We ran LAK with a full core hole on r2SCAN geometries on an O atom (neighbours Ga at 1.83 Å (which has 4 O), Ga at 1.87 Å (4 O), In at 2.21 Å (6 O)) in amorphous In-Ga-Zn-O (In:Ga:Zn = 1:4:1) (sample 4, generated by quenching, no defect introduced, smeared by 1 eV, energy axis anchored to the peak position measured for ZnO) (remark: not checked against measurements; a learned potential made the glass) and found that its peak cross-section of the O K-edge absorption (1st of 3 peaks) is 1.22 Mb, its peak cross-section of the O K-edge absorption (2nd of 3 peaks) is 0.90 Mb and its peak cross-section of the O K-edge absorption (3rd of 3 peaks) is 0.90 Mb.
When an O atom (neighbours Ga at 1.87 Å (which has 4 O), Zn at 1.96 Å (4 O), Zn at 2.02 Å (4 O), Zn at 2.07 Å (4 O)) in amorphous InGaZnO4 of low density (5.53 g/cm³) (defect-free, quenched sample 7, 1 eV broadening, energy scale calibrated to ZnO's measured peak) is calculated with LAK with a full core hole on r2SCAN geometries (remark: not checked against measurements; a learned potential made the glass), the peak cross-section of the O K-edge absorption (1st of 2 peaks) is 1.24 Mb and the peak cross-section of the O K-edge absorption (2nd of 2 peaks) is 0.42 Mb.